## amorphous Al₂O₃ with 7.2 OH per 100 Å² of surface, reaction [C2H5O]* + MoCl5 → Cl* + [C2H5O]MoCl4 at a full inhibitor layer of ethanol (bound by EtOH + OH* → C2H5O* + H2O; 5.4 per nm²), 1.11 nm² cell, gas at 10 Pa
transition-state theory on r2SCAN+rVV10 results
remark: not checked against measurements; in the adsorbed product the ligand only bridges to the surface; one patch of a glass that a learned potential made; the slab has a lower form; with estimated vibrations
E_a for desorption of the gaseous product (Arrhenius, 400 °C): 1.21 eV
log10(A_des / s⁻¹) for the gaseous product at 400 °C: 20.9
log10 of the desorption rate constant of the gaseous product in s⁻¹ at 400 °C: 11.8

## reduced-density amorphous InGaZnO₄ (ρ = 5.53 g cm⁻³), H atom (neighbours Ga at 1.66 Å (which has 3 O), Zn at 1.75 Å (3 O); nearest O at 2.65 and 2.68 Å) at an O vacancy holding one H (charge 0; as H on metal; the missing O was bonded to 1 In, 1 Ga and 2 Zn; nearest metals Ga at 1.9 Å, Zn at 2.0 Å, In at 2.2 Å, Zn at 2.7 Å and Ga at 3.5 Å)
HSE06 on r2SCAN geometries results
remark: not checked against measurements; a learned potential made the glass; it may ionize in a larger cell; this form is never the stable one in HSE06
isotropic ¹H HFCC: 26.8 MHz
principal value of A(¹H) with the smallest magnitude: 21.4 MHz
principal value of A(¹H) with the second-largest magnitude: 22.3 MHz
principal value of A(¹H) with the largest magnitude: 36.6 MHz

## one Pb atom on free-standing pristine monolayer 1H-MoTe2
rev-vdW-DF2 on r2SCAN+rVV10 geometries results
remark: the same calculation in r2SCAN+rVV10 missed its lab check
E_ads at the most favorable site, referenced to the isolated atom, positive for binding: 1.14 eV
transition-state energy relative to the isolated atom, for passage through the sheet: 2.51 eV

## gaseous SiFBr3, name: tribromofluorosilane
CCSD(T)//ωB97X-D3(BJ) results
IP_vert: 11.04 eV
AIE: 10.68 eV